Simulation summary

Task: estimate the PBEsol ΔSCF on r2SCAN+rVV10 geometries result for a surface Hf atom (bonded to 5 O and F, and to Cl of the adsorbate; 3.3 Å below the adsorbate-free surface's top heavy atom) beside intact adsorbed AlMe2Cl on amorphous HfO2 with 6.7 F per nm² (coverage 0.84 per nm²) (remark: its lab check passed, but had no case like this; one small patch, and a learned potential made the glass; the surface is metastable, as it has a lower form; its calibration, in a metal, may not carry over; less sure for a transition metal in a compound).
Answer: Hf 4f7/2 core ionization energy (relative to the vacuum level of the surface with no adsorbate, calibrated using one experimental peak) 22.30 eV